B3PW91 predicts that triclinic Mg3Zn3S5Se [P1] has a theoretical energy gap of 4.01 eV.
HSE06 hybrid DFT gives monoclinic Rb2AuCuSe2 [C2/m] a theoretical energy gap of 2.32 eV.
HSE06 hybrid DFT predicts that tetragonal Ta2RuGe2 [P4/mbm] (at the lattice parameters of Hf2RuGe2) has a theoretical energy gap of 0.00 eV.
SevenNet-0 (machine-learned potential) gives orthorhombic Ni2CuSn [Amm2] a G_VRH of 34.95 GPa, a Hill Young's modulus EH of 97.41 GPa, a ν (Hill average) of 0.394, a longitudinal sound speed in the polycrystalline material of 4.619 km/s, a shear sound speed (polycrystalline) of 1.936 km/s and a Debye characteristic temperature from elastic data of 274.9 K.
HSE06 hybrid DFT gives triclinic Ag5PdAl [P1] (external pressure of 16 GPa) a theoretical energy gap of 0.00 eV.
r2SCAN meta-GGA gives tetragonal Al3BiTe2 [I4/mmm] an enthalpy of formation of -0.09 eV per atom.
r2SCAN meta-GGA predicts that orthorhombic RhNi6AgAl8 [Cmmm] has an average DOS within approximately ±0.4 eV of the Fermi level of 0.390 states/eV per atom.
r2SCAN+SOC predicts that Ti3Pd5 [P4/mmm] has an average DOS within approximately ±0.2 eV of the Fermi level of 0.631 states/eV per atom.
HSE06 hybrid DFT predicts that cubic MgMnCoPt [F-43m] has a volume of 15.3 A^3/atom.
PET-MAD-S 1.6 (machine-learned potential) gives Ti7W5 [Cmmm] (-1.5% biaxial strain in the (001) plane) an E(ε) − E(0) of 3.915 meV atom⁻¹ and a direction-averaged in-plane stress σip (positive for tension) of -2.602 GPa.
MGGAC predicts that MgCu2ZnO4 [Pmm2] has an average DOS within approximately ±0.2 eV of the Fermi level of 0.277 states/eV per atom.
r2SCAN meta-GGA gives orthorhombic Cd3MgS2Te2 [Pmm2] (biaxial ε∥ = +0.8%, (100) plane) a maximum first-shell Mg–neighbour separation r_max of 2.770 Å and an ε⊥ (normal to the (100) plane) of -0.760 %.
GGA-PBEsol predicts that trigonal CaSrZn2Sn2 [P-3m1] (at the lattice parameters of BaSrZn2Sn2) has an average DOS within approximately ±0.2 eV of the Fermi level of 0.298 states/eV per atom.
r2SCAN meta-GGA gives Y2NBi [P4/nmm] a cell length a of 4.546 Å, a unit-cell edge length c of 9.061 Å, a mass per unit volume of 7.109 g/cm3, an average nearest-neighbour interatomic distance of 2.503 Å, a distance from nitrogen to the closest atom in its first coordination shell of 2.210 Å and a maximum first-shell N–neighbour separation r_max of 2.376 Å.
GGA-PBEsol gives cubic LiTaRhTl [F-43m] an enthalpy of formation of -0.15 eV per atom.
HSE06 hybrid DFT predicts that monoclinic CdBi2O4 [C2/m] has a cell length a of 12.19 Å, a b lattice parameter of 3.380 Å, a unit-cell edge length c of 6.581 Å, a mass per unit volume of 8.604 g/cm3, an average nearest-neighbour interatomic distance of 2.205 Å and a cell angle beta (conventional cell) of 122.2 degrees.
GGA-PBEsol predicts that cubic TiRuRhIn [F-43m] (remark: without LO-TO splitting) has a highest phonon wavenumber at q = 0 (without LO–TO splitting) of 215 cm^-1.
GFN1-xTB (tight binding) predicts that rhombohedral Mo15Sn2Se19 [R-3c] (biaxial ε∥ = -3%, (0001) plane) has a volume of 21.8 A^3/atom.
MS2 predicts that Cu2ZnSiS2Se2 [Fmm2] (at 8 GPa) has an electron band mass of 0.20 mₑ.
MACE-MPA-0 (machine-learned potential) gives cubic LuNbCo4 [F-43m] a K0 of 137 GPa.
HSE06 hybrid DFT predicts that Zr2GaB [R-3m] has a K0 of 109 GPa.
SG4 predicts that Cu2ZnGa2S5 [Cm] (remark: doubtful: it includes the strain energy of another functional's geometry) has an enthalpy of formation of -0.58 eV per atom.
r2SCAN meta-GGA gives tetragonal Cu2NiAl3 [P4/mmm] (remark: doubtful: two programs disagree under PBEsol) a refractive index at 589 nm of 2.922 and a refractive index at 193 nm of 1.282.
GGA-PBEsol predicts that NpRh2Ge2 [I4/mmm] (+4.5% uniaxial strain along [001]) has an average DOS within approximately ±0.2 eV of the Fermi level of 1.721 states/eV per atom, a degree of spin polarisation around EF of 72.30 %, a largest local magnetic moment (spin contribution) of 3.663 Bohr magnetons, an E(ε) − E(0) of 17.39 meV atom⁻¹ and a uniaxial normal stress (compression negative) of 7.048 GPa.
r2SCAN-L gives tetragonal Ir3Au5 [P4/mmm] an average DOS within approximately ±0.2 eV of the Fermi level of 1.294 states/eV per atom.
PET-OMAD-S (machine-learned potential) predicts that ZnMgSe2 [Cm] (Cm order) has a K0 of 53 GPa.
MS-PBEl predicts that orthorhombic Li3BrI2 [Imm2] has an electron band mass of 0.40 mₑ.
optB86b-vdW predicts that tetragonal MgAg5P [P4/mmm] has an average DOS within approximately ±0.2 eV of the Fermi level of 0.334 states/eV per atom.
PET-OMAD-S (machine-learned potential) gives tetragonal LaOs2Hg2C [P4/mmm] a c44 of 67.68 GPa, a ν (Hill average) of 0.300, a longitudinal sound speed in the polycrystalline material of 4.392 km/s, a shear sound speed (polycrystalline) of 2.346 km/s and a Debye characteristic temperature from elastic data of 298.8 K.
B1WC predicts that rhombohedral SrAsH [R3m] (biaxial ε∥ = +1.5%, (0001) plane) has a theoretical energy gap of 1.48 eV.
r2SCAN meta-GGA gives Ca2CoPt3 [R-3m] (remark: not the ground state) a magnetic moment of 0.32 Bohr magnetons per atom.
GGA-PBEsol predicts that tetragonal Pt5NiAg4 [P4/mmm] (at the lattice parameters of Pt5NiZn4) has an average DOS within approximately ±0.2 eV of the Fermi level of 0.853 states/eV per atom, a largest local magnetic moment (spin contribution) of 0.737 Bohr magnetons, a spin-orbit-induced magnetic anisotropy energy (positive for an easy axis) of -0.039 meV atom⁻¹, a MAE density (easy axis if positive) of -0.459 MJ/m³ and a μ_orb of the most magnetic element of 0.020 Bohr magnetons.